{"formula": "monoclinic sodium manganese indium selenide Na2MnInSe4", "sg": "P2/m, no. 10", "xc": "r²SCAN", "electrons per atom (filled shells, Mn 3d)": 5.2, "band centre from the Fermi level (filled shells, Mn 3d) [eV]": -3.37, "electrons per atom (filled shells, In 5s)": 1.0, "band centre from the Fermi level (filled shells, In 5s) [eV]": -6.30, "electrons per atom (filled shells, In 5p)": 1.6, "electrons per atom (filled shells, Se 4p)": 4.9}
{"formula": "tetragonal Sr-In-Sn compound Sr2In5Sn", "sg": "I4mm, no. 107", "xc": "r²SCAN", "electrons per atom (filled shells, Sn 5p)": 3.0, "band centre from the Fermi level (filled shells, Sn 5p) [eV]": -2.18}
{"formula": "orthorhombic La-Zn-Al compound La3Zn3Al2", "sg": "Cmcm, no. 63", "xc": "r²SCAN", "electrons per atom (filled shells, La 5d)": 2.5, "band centre from the Fermi level (filled shells, La 5d) [eV]": -1.68, "electrons per atom (filled shells, La 4f)": 0.1, "band centre from the Fermi level (filled shells, La 4f) [eV]": -1.10, "electrons per atom (filled shells, Zn 3d)": 9.9, "band centre from the Fermi level (filled shells, Zn 3d) [eV]": -7.18}
{"formula": "triclinic lithium thallium gadolinium chloride LiTl2GdCl6", "sg": "P-1, no. 2", "xc": "r2SCAN+rVV10", "electrons per atom (filled shells, Cl 3p)": 5.5, "band centre from the valence band top (filled shells, Cl 3p) [eV]": -1.45}
{"formula": "orthorhombic Ba-Ag-Al compound Ba3Ag4Al4", "sg": "Cmcm, no. 63", "xc": "r²SCAN", "electrons per atom (filled shells, Ba 5p)": 6.0, "band centre from the Fermi level (filled shells, Ba 5p) [eV]": -14.33, "electrons per atom (filled shells, Ag 4d)": 9.8, "band centre from the Fermi level (filled shells, Ag 4d) [eV]": -5.40, "electrons per atom (filled shells, Al 3p)": 2.8, "band centre from the Fermi level (filled shells, Al 3p) [eV]": -2.58}
{"formula": "tetragonal yttrium indium germanide Y5InGe2", "sg": "I4/mcm, no. 140", "xc": "r²SCAN", "electrons per atom (filled shells, Y 4d)": 1.9, "band centre from the Fermi level (filled shells, Y 4d) [eV]": -1.85, "electrons per atom (filled shells, In 5s)": 1.2, "band centre from the Fermi level (filled shells, In 5s) [eV]": -5.75, "electrons per atom (filled shells, In 5p)": 2.8, "band centre from the Fermi level (filled shells, In 5p) [eV]": -1.50}
{"formula": "rhombohedral La-Pd-Zn-Al compound LaPd4Zn2Al", "sg": "R-3m, no. 166", "xc": "r²SCAN", "electrons per atom (filled shells, Zn 3d)": 10, "band centre from the Fermi level (filled shells, Zn 3d) [eV]": -7.37, "electrons per atom (filled shells, Al 3p)": 2.4, "band centre from the Fermi level (filled shells, Al 3p) [eV]": -4.13}
{"formula": "tetragonal Ti-Ni-Ru compound TiNi2Ru", "sg": "P4/mmm, no. 123", "xc": "r²SCAN", "electrons per atom (filled shells, Ti 3d)": 2.9, "band centre from the Fermi level (filled shells, Ti 3d) [eV]": -2.50, "electrons per atom (filled shells, Ni 3d)": 8.8, "band centre from the Fermi level (filled shells, Ni 3d) [eV]": -2.17, "electrons per atom (filled shells, Ru 4d)": 7.5, "band centre from the Fermi level (filled shells, Ru 4d) [eV]": -2.72}
{"formula": "Zr5BN4", "sg": "I4/m", "xc": "r²SCAN", "electrons per atom (filled shells, Zr 4d)": 2.5, "band centre from the Fermi level (filled shells, Zr 4d) [eV]": -3.95, "electrons per atom (filled shells, B 2p)": 2.5, "band centre from the Fermi level (filled shells, B 2p) [eV]": -2.56, "electrons per atom (filled shells, N 2p)": 4.1, "band centre from the Fermi level (filled shells, N 2p) [eV]": -4.96}
{"formula": "orthorhombic Yb3B5O12", "sg": "Pmna, no. 53", "xc": "r²SCAN", "electrons per atom (filled shells, Yb 5d)": 1.1, "band centre from the valence band top (filled shells, Yb 5d) [eV]": -3.46, "electrons per atom (filled shells, Yb 4f)": 13.1, "band centre from the valence band top (filled shells, Yb 4f) [eV]": -1.39, "electrons per atom (filled shells, B 2p)": 1.1, "band centre from the valence band top (filled shells, B 2p) [eV]": -5.73}
{"formula": "monoclinic Y-Pd-Sn compound Y3Pd4Sn", "sg": "Pm, no. 6", "xc": "r²SCAN", "electrons per atom (filled shells, Sn 5p)": 2.9, "band centre from the Fermi level (filled shells, Sn 5p) [eV]": -3.05}
{"formula": "tetragonal Y2Ti2O5Se2", "sg": "I4/mmm, no. 139", "xc": "r²SCAN", "electrons per atom (filled shells, Y 4d)": 1.5, "band centre from the valence band top (filled shells, Y 4d) [eV]": -3.42, "electrons per atom (filled shells, Ti 3d)": 2.0, "band centre from the valence band top (filled shells, Ti 3d) [eV]": -5.38, "electrons per atom (filled shells, O 2p)": 4.9, "band centre from the valence band top (filled shells, O 2p) [eV]": -4.61}
{"formula": "orthorhombic Sr-Ca-Cd-Bi compound SrCaCdBi2", "sg": "Cmc2_1, no. 36", "xc": "r2SCAN+rVV10", "electrons per atom (filled shells, Cd 4d)": 10, "band centre from the valence band top (filled shells, Cd 4d) [eV]": -9.12, "electrons per atom (filled shells, Bi 6s)": 1.8, "band centre from the valence band top (filled shells, Bi 6s) [eV]": -10.70, "electrons per atom (filled shells, Bi 6p)": 4.7, "band centre from the valence band top (filled shells, Bi 6p) [eV]": -1.90}
{"formula": "triclinic iron rhodium antimonide FeRhSb4", "sg": "P-1, no. 2", "xc": "r²SCAN", "electrons per atom (filled shells, Fe 3d)": 6.9, "band centre from the Fermi level (filled shells, Fe 3d) [eV]": -2.26, "electrons per atom (filled shells, Rh 4d)": 8.4, "band centre from the Fermi level (filled shells, Rh 4d) [eV]": -2.94, "electrons per atom (filled shells, Sb 5s)": 1.7, "band centre from the Fermi level (filled shells, Sb 5s) [eV]": -9.48}
{"formula": "KAgMoBr6", "sg": "C2/c", "xc": "r2SCAN+U+rVV10", "electrons per atom (filled shells, K 3p)": 6.0, "band centre from the valence band top (filled shells, K 3p) [eV]": -12.41, "electrons per atom (filled shells, Ag 4d)": 9.6, "band centre from the valence band top (filled shells, Ag 4d) [eV]": -3.19, "electrons per atom (filled shells, Mo 4d)": 4.6, "band centre from the valence band top (filled shells, Mo 4d) [eV]": -2.63}
{"formula": "NiPd4Ag2", "sg": "Cmmm", "xc": "r²SCAN", "electrons per atom (filled shells, Ni 3d)": 8.7, "band centre from the Fermi level (filled shells, Ni 3d) [eV]": -2.17, "electrons per atom (filled shells, Pd 4d)": 9.4, "band centre from the Fermi level (filled shells, Pd 4d) [eV]": -2.55, "electrons per atom (filled shells, Ag 4d)": 9.9, "band centre from the Fermi level (filled shells, Ag 4d) [eV]": -4.47}
{"formula": "tetragonal gallium tin antimonide Ga2SnSb", "sg": "I-42d, no. 122", "xc": "r2SCAN+rVV10", "electrons per atom (filled shells, Sn 5p)": 2.5, "band centre from the Fermi level (filled shells, Sn 5p) [eV]": -2.30, "electrons per atom (filled shells, Sb 5s)": 1.4, "band centre from the Fermi level (filled shells, Sb 5s) [eV]": -9.30, "electrons per atom (filled shells, Sb 5p)": 3.3, "band centre from the Fermi level (filled shells, Sb 5p) [eV]": -2.68}
{"formula": "monoclinic Ca-Pd-Bi compound Ca8Pd2Bi", "sg": "C2/m, no. 12", "xc": "r²SCAN", "electrons per atom (filled shells, Pd 4d)": 9.7, "band centre from the Fermi level (filled shells, Pd 4d) [eV]": -3.07, "electrons per atom (filled shells, Bi 6s)": 1.9, "band centre from the Fermi level (filled shells, Bi 6s) [eV]": -11.02, "electrons per atom (filled shells, Bi 6p)": 4.9, "band centre from the Fermi level (filled shells, Bi 6p) [eV]": -2.55}
{"formula": "triclinic Fe-Ni-Pt compound FeNi3Pt", "sg": "P-1, no. 2", "xc": "r²SCAN", "electrons per atom (filled shells, Fe 3d)": 6.6, "band centre from the Fermi level (filled shells, Fe 3d) [eV]": -3.50, "electrons per atom (filled shells, Ni 3d)": 8.8, "band centre from the Fermi level (filled shells, Ni 3d) [eV]": -2.20, "electrons per atom (filled shells, Pt 5d)": 9.0, "band centre from the Fermi level (filled shells, Pt 5d) [eV]": -4.11}
{"formula": "Pb2O3", "sg": "Pnma", "xc": "r²SCAN", "electrons per atom (filled shells, Pb 6s)": 1.4, "band centre from the valence band top (filled shells, Pb 6s) [eV]": -6.28, "electrons per atom (filled shells, Pb 6p)": 0.9, "band centre from the valence band top (filled shells, Pb 6p) [eV]": -3.46, "electrons per atom (filled shells, O 2p)": 4.9, "band centre from the valence band top (filled shells, O 2p) [eV]": -2.39}
{"formula": "Sr2IrSn8", "sg": "P4/mmm", "xc": "r²SCAN", "electrons per atom (filled shells, Ir 5d)": 8.2, "band centre from the Fermi level (filled shells, Ir 5d) [eV]": -3.02, "electrons per atom (filled shells, Sn 5s)": 1.6, "band centre from the Fermi level (filled shells, Sn 5s) [eV]": -7.04, "electrons per atom (filled shells, Sn 5p)": 2.6, "band centre from the Fermi level (filled shells, Sn 5p) [eV]": -2.97}
{"formula": "triclinic LiHI3", "sg": "P-1, no. 2", "xc": "r2SCAN+rVV10", "electrons per atom (filled shells, H 1s)": 0.7, "band centre from the valence band top (filled shells, H 1s) [eV]": -4.88, "electrons per atom (filled shells, I 5p)": 5.3, "band centre from the valence band top (filled shells, I 5p) [eV]": -1.53}
{"formula": "triclinic C26H36N4O8Zn", "sg": "P-1, no. 2", "xc": "r2SCAN+rVV10", "electrons per atom (filled shells, N 2p)": 3.7, "band centre from the valence band top (filled shells, N 2p) [eV]": -4.11, "electrons per atom (filled shells, H 1s)": 0.6, "band centre from the valence band top (filled shells, H 1s) [eV]": -5.56, "electrons per atom (filled shells, Zn 3d)": 10, "band centre from the valence band top (filled shells, Zn 3d) [eV]": -4.02}
{"formula": "triclinic C10H8ClN3O2Zn", "sg": "P-1, no. 2", "xc": "r2SCAN+rVV10", "electrons per atom (filled shells, N 2p)": 3.3, "band centre from the valence band top (filled shells, N 2p) [eV]": -4.94, "electrons per atom (filled shells, H 1s)": 0.7, "band centre from the valence band top (filled shells, H 1s) [eV]": -5.90, "electrons per atom (filled shells, Cl 3p)": 5.7, "band centre from the valence band top (filled shells, Cl 3p) [eV]": -1.40}
{"formula": "triclinic C13H11Br2NO", "sg": "P-1, no. 2", "xc": "r2SCAN+rVV10", "electrons per atom (filled shells, N 2p)": 2.9, "band centre from the valence band top (filled shells, N 2p) [eV]": -7.21, "electrons per atom (filled shells, Br 4p)": 5.3, "band centre from the valence band top (filled shells, Br 4p) [eV]": -1.30}
{"formula": "triclinic C16H8F4I2N2O2", "sg": "P-1, no. 2", "xc": "r2SCAN+rVV10", "electrons per atom (filled shells, N 2p)": 2.1, "band centre from the valence band top (filled shells, N 2p) [eV]": -6.95, "electrons per atom (filled shells, I 5p)": 4.8, "band centre from the valence band top (filled shells, I 5p) [eV]": -2.25, "electrons per atom (filled shells, F 2p)": 5.2, "band centre from the valence band top (filled shells, F 2p) [eV]": -7.04}
{"formula": "orthorhombic thallium barium actinium oxide TlBa2AcO5", "sg": "Cmc2_1, no. 36", "xc": "r²SCAN", "electrons per atom (filled shells, Tl 6s)": 0.9, "band centre from the valence band top (filled shells, Tl 6s) [eV]": -5.29, "electrons per atom (filled shells, Tl 6p)": 0.8, "band centre from the valence band top (filled shells, Tl 6p) [eV]": -2.56, "electrons per atom (filled shells, Ba 5p)": 5.9, "band centre from the valence band top (filled shells, Ba 5p) [eV]": -10.94}
{"formula": "orthorhombic rubidium cadmium oxide Rb2CdO2", "sg": "Pbcn, no. 60", "xc": "r²SCAN", "electrons per atom (filled shells, Rb 4p)": 6.0, "band centre from the valence band top (filled shells, Rb 4p) [eV]": -10.55, "electrons per atom (filled shells, Cd 4d)": 10, "band centre from the valence band top (filled shells, Cd 4d) [eV]": -6.68, "electrons per atom (filled shells, O 2p)": 5.3, "band centre from the valence band top (filled shells, O 2p) [eV]": -1.01}
{"formula": "tetragonal Mn-Co-Ru compound MnCo2Ru", "sg": "P4/mmm, no. 123", "xc": "r²SCAN", "electrons per atom (filled shells, Mn 3d)": 5.5, "band centre from the Fermi level (filled shells, Mn 3d) [eV]": -3.56, "electrons per atom (filled shells, Co 3d)": 7.7, "band centre from the Fermi level (filled shells, Co 3d) [eV]": -2.99, "electrons per atom (filled shells, Ru 4d)": 7.5, "band centre from the Fermi level (filled shells, Ru 4d) [eV]": -3.16}
{"formula": "monoclinic C2H8N10O4", "sg": "P2_1/c, no. 14", "xc": "r2SCAN+rVV10", "electrons per atom (filled shells, C 2p)": 2.1, "band centre from the valence band top (filled shells, C 2p) [eV]": -5.36, "electrons per atom (filled shells, H 1s)": 0.4, "band centre from the valence band top (filled shells, H 1s) [eV]": -7.79, "electrons per atom (filled shells, O 2p)": 4.6, "band centre from the valence band top (filled shells, O 2p) [eV]": -3.75}
{"formula": "orthorhombic Ca-Au-Cd-In compound CaAuCdIn", "sg": "Cmc2_1, no. 36", "xc": "r²SCAN", "electrons per atom (filled shells, In 5p)": 3.1, "band centre from the Fermi level (filled shells, In 5p) [eV]": -2.45}
{"formula": "monoclinic C6H5N3O", "sg": "P2_1/c, no. 14", "xc": "r2SCAN+rVV10", "electrons per atom (filled shells, C 2p)": 2.5, "band centre from the valence band top (filled shells, C 2p) [eV]": -5.37, "electrons per atom (filled shells, H 1s)": 0.6, "band centre from the valence band top (filled shells, H 1s) [eV]": -7.16, "electrons per atom (filled shells, O 2p)": 4.7, "band centre from the valence band top (filled shells, O 2p) [eV]": -3.53}